Simulation summary

| Crystal | Case | Theory | Remark | Relative energy with respect to the ferroelectric Pca2_1 film [meV per formula unit] |
|---|---|---|---|---|
| La-doped monoclinic HfO2 (P21/c) with La on 6.25% of cation sites and charge-compensating vacancies on 1.56% of O sites | polar-phase (001) in-plane lattice, ε_∥ = 0%, this phase in its lowest-energy epitaxial orientation, single quasirandom Hf30La2O63 supercell | r²SCAN | not checked against measurements | -25.3 |
| Ga-doped monoclinic ZrO2 (P21/c) with Ga on 6.25% of cation sites and charge-compensating vacancies on 1.56% of O sites | polar-phase (001) in-plane lattice, ε_∥ = -3%, this phase in its lowest-energy epitaxial orientation, single quasirandom Zr30Ga2O63 supercell | GGA-PBEsol | not checked against measurements | -39.3 |
| Sc-substituted polar orthorhombic Hf0.5Zr0.5O2 with Sc on 12.5% of cation sites and 3.12% of the O sites vacant to compensate it | polar-phase (001) in-plane lattice, ε_∥ = 0%, this phase in its lowest-energy epitaxial orientation, single quasirandom Hf14Zr14Sc4O62 supercell | r²SCAN | not checked against measurements | 0.0 |
| Mg-doped monoclinic HfO2 (P21/c) with Mg on 6.25% of cation sites and charge-compensating vacancies on 3.12% of O sites | polar-phase (111) in-plane lattice, ε_∥ = -2%, this phase in its lowest-energy epitaxial orientation, single quasirandom Hf30Mg2O62 supercell | r²SCAN | not checked against measurements; the monoclinic phase is strongly distorted | -17.2 |
| Ga-doped monoclinic Hf0.5Zr0.5O2 (P21/c) with Ga on 12.5% of cation sites and charge-compensating vacancies on 3.12% of O sites | polar-phase (001) in-plane lattice, ε_∥ = -2%, this phase in its lowest-energy epitaxial orientation, single quasirandom Hf14Zr14Ga4O62 supercell | r²SCAN | not checked against measurements | -48.6 |
| antipolar o-ZrO2 (Pbca) with 6.25% Er cation substitution compensated by 1.56% vacancies on the O sublattice | polar-phase (001) in-plane lattice, ε_∥ = +2%, this phase in its lowest-energy epitaxial orientation, single quasirandom Zr30Er2O63 supercell | HSE06 on r²SCAN+rVV10 geometries | not checked against measurements | -8.8 |
| P42/nmc tetragonal ZrO2, Zn on 3.12% of cation sites, compensating O vacancies on 1.56% of O sites | polar-phase (111) in-plane lattice, ε_∥ = -2%, this phase in its lowest-energy epitaxial orientation, single quasirandom Zr31ZnO63 supercell | LDA | the same calculation in r2SCAN+rVV10 missed its lab check | -22.2 |
| antipolar o-ZrO2 (Pbca) with 3.12% Be cation substitution compensated by 1.56% vacancies on the O sublattice | polar-phase (001) in-plane lattice, ε_∥ = 0%, this phase in its lowest-energy epitaxial orientation, single quasirandom Zr31BeO63 supercell | HSE06 on r²SCAN+rVV10 geometries | not checked against measurements | -3.4 |
| Sr-substituted polar orthorhombic Hf0.5Zr0.5O2 with Sr on 6.25% of cation sites and 3.12% of the O sites vacant to compensate it | polar-phase (111) in-plane lattice, ε_∥ = +2%, this phase in its lowest-energy epitaxial orientation, single quasirandom Hf15Zr15Sr2O62 supercell | r²SCAN+rVV10 | not checked against measurements; the best-oriented polar phase is strongly distorted | -4.5 |
| Ba-substituted polar orthorhombic ZrO2 with Ba on 6.25% of cation sites and 3.12% of the O sites vacant to compensate it | polar-phase (111) in-plane lattice, ε_∥ = +2%, this phase in its lowest-energy epitaxial orientation, single quasirandom Zr30Ba2O62 supercell | r²SCAN | not checked against measurements; the polar phase is strongly distorted; the best-oriented polar phase is strongly distorted | 0.0 |
| Gd-doped monoclinic HfO2 (P21/c) with Gd on 6.25% of cation sites and charge-compensating vacancies on 1.56% of O sites | polar-phase (001) in-plane lattice, ε_∥ = -3%, this phase in its lowest-energy epitaxial orientation, single quasirandom Hf30Gd2O63 supercell | r²SCAN+rVV10 | not checked against measurements | -10.4 |
| antipolar orthorhombic (Pbca) HfO2 doped with 12.5 cat.% Ce | polar-phase (111) in-plane lattice, ε_∥ = -2%, this phase in its lowest-energy epitaxial orientation, single quasirandom Hf28Ce4O64 supercell | GGA-PBEsol | not checked against measurements | -11.3 |
| polar orthorhombic (Pca21) ZrO2 with La on 6.25% of the cation sites and compensating vacancies on 1.56% of the O sites | clamped to the polar phase's (111) plane at 0% biaxial strain, in its own lowest orientation, one quasi-random Zr30La2O63 cell | GGA-PBEsol | not checked against measurements | 0.0 |
| Ba-substituted polar orthorhombic Hf0.5Zr0.5O2 with Ba on 3.12% of cation sites and 1.56% of the O sites vacant to compensate it | polar-phase (111) in-plane lattice, ε_∥ = +1%, this phase in its lowest-energy epitaxial orientation, single quasirandom Zr16Hf15BaO63 supercell | LDA | not checked against measurements | 0.0 |
| antipolar orthorhombic Pbca Hf0.5Zr0.5O2 with 1.56% uncompensated O vacancies on the O sites | polar-phase (001) in-plane lattice, ε_∥ = +2%, this phase in its lowest-energy epitaxial orientation, single quasirandom Hf16Zr16O63 supercell | GGA-PBEsol | not checked against measurements | -20.4 |
| tetragonal (P42/nmc) HfO2 with La on 6.25% of the cation sites and Ta on 6.25% of the cation sites | clamped to the polar phase's (001) plane at -2% biaxial strain, in its own lowest orientation, one quasi-random Hf28La2Ta2O64 cell | LDA | the same calculation in r2SCAN+rVV10 missed its lab check; the tetragonal cell is distorted, and is tetragonal only on average | 22.9 |
| P42/nmc tetragonal Hf0.5Zr0.5O2, Mg on 6.25% of cation sites, compensating O vacancies on 3.12% of O sites | polar-phase (111) in-plane lattice, ε_∥ = 0%, this phase in its lowest-energy epitaxial orientation, single quasirandom Hf15Zr15Mg2O62 supercell | r²SCAN | the same calculation in r2SCAN+rVV10 missed its lab check; the tetragonal cell is distorted, and is tetragonal only on average | 8.4 |
| Nd-doped monoclinic ZrO2 (P21/c) with Nd on 6.25% of cation sites and charge-compensating vacancies on 1.56% of O sites | polar-phase (001) in-plane lattice, ε_∥ = 0%, this phase in its lowest-energy epitaxial orientation, single quasirandom Zr30Nd2O63 supercell | GGA-PBEsol | not checked against measurements | -26.5 |
| tetragonal (P42/nmc) HfO2 with Sc on 6.25% of the cation sites and compensating vacancies on 1.56% of the O sites | clamped to the polar phase's (111) plane at -2% biaxial strain, in its own lowest orientation, one quasi-random Hf30Sc2O63 cell | GGA-PBEsol | the same calculation in r2SCAN+rVV10 missed its lab check; the tetragonal cell is distorted, and is tetragonal only on average | 20.6 |
| orthorhombic Pbcn (No. 60) HfO2 with an uncompensated O-vacancy fraction of 1.56% of the O sites | epitaxially constrained to the polar phase's 0% biaxially strained (001) plane, in its own most stable orientation, Hf32O63 cell | HSE06 on r²SCAN+rVV10 geometries | not checked against measurements | 24.6 |
| tetragonal (P42/nmc) HfO2 with Sc on 12.5% of the cation sites and compensating vacancies on 3.12% of the O sites | clamped to the polar phase's (111) plane at +2% biaxial strain, in its own lowest orientation, one quasi-random Hf28Sc4O62 cell | HSE06 on r²SCAN+rVV10 geometries | the same calculation in r2SCAN+rVV10 missed its lab check; the tetragonal cell is distorted, and is tetragonal only on average | -4.1 |
| tetragonal (P42/nmc) ZrO2 with Lu on 6.25% of the cation sites and compensating vacancies on 1.56% of the O sites | clamped to the polar phase's (111) plane at +2% biaxial strain, in its own lowest orientation, one quasi-random Zr30Lu2O63 cell | r²SCAN+rVV10 | this method missed its lab check | -2.1 |
| cerium-doped tetragonal-phase ZrO2 (P42/nmc), doping level 12.5% of cation sites | polar-phase (111) in-plane lattice, ε_∥ = +2%, this phase in its lowest-energy epitaxial orientation, single quasirandom Zr28Ce4O64 supercell | r²SCAN+rVV10 | this method missed its lab check; the tetragonal cell is distorted, and is tetragonal only on average | 2.0 |
| Pca2₁ HfO2 with Y on 6.25% and Nb on 6.25% of the cation sites | polar-phase (001) in-plane lattice, ε_∥ = +2%, this phase in its lowest-energy epitaxial orientation, single quasirandom Hf28Y2Nb2O64 supercell | GGA-PBEsol | not checked against measurements | -11.2 |
| monoclinic (P21/c) HfO2 with Gd on 12.5% of the cation sites and compensating vacancies on 3.12% of the O sites | clamped to the polar phase's (111) plane at +2% biaxial strain, in its own lowest orientation, one quasi-random Hf28Gd4O62 cell | LDA | not checked against measurements | 11.8 |
| antipolar orthorhombic (Pbca) Hf0.5Zr0.5O2 | clamped to the polar phase's (101) plane at -3% biaxial strain, in its own lowest orientation, one quasi-random Hf16Zr16O64 cell | LDA | not checked against measurements | -30.6 |
| Pca2₁ ZrO2 with Y on 6.25% and Nb on 6.25% of the cation sites | polar-phase (001) in-plane lattice, ε_∥ = +2%, this phase in its lowest-energy epitaxial orientation, single quasirandom Zr28Y2Nb2O64 supercell | HSE06 on r²SCAN+rVV10 geometries | not checked against measurements | -11.6 |
| monoclinic (P21/c) HfO2 with Ti on 12.5% of the cation sites | clamped to the polar phase's (111) plane at -2% biaxial strain, in its own lowest orientation, one quasi-random Hf28Ti4O64 cell | r²SCAN | not checked against measurements; the monoclinic phase is strongly distorted | -26.9 |
| m-phase HfO2 (P21/c) with a titanium content of 6.25% of all cations | polar-phase (001) in-plane lattice, ε_∥ = +2%, this phase in its lowest-energy epitaxial orientation, single quasirandom Hf30Ti2O64 supercell | HSE06 on r²SCAN+rVV10 geometries | not checked against measurements | -91.3 |
| antipolar o-HfO2 (Pbca) with 6.25% Y cation substitution compensated by 1.56% vacancies on the O sublattice | polar-phase (111) in-plane lattice, ε_∥ = -3%, this phase in its lowest-energy epitaxial orientation, single quasirandom Hf30Y2O63 supercell | LDA | not checked against measurements | -11.7 |
| P42/nmc tetragonal ZrO2, Sr on 6.25% of cation sites, compensating O vacancies on 3.12% of O sites | polar-phase (001) in-plane lattice, ε_∥ = 0%, this phase in its lowest-energy epitaxial orientation, single quasirandom Zr30Sr2O62 supercell | r²SCAN+rVV10 | this method missed its lab check; the tetragonal cell is distorted, and is tetragonal only on average | -0.9 |